| Compound | Symmetry | Theory | Remark | Maximum zone-center phonon frequency (no LO-TO splitting) [1/cm] |
|---|---|---|---|---|
| YSc2Al | P4mm | GGA-PBEsol | without LO-TO splitting | 260 |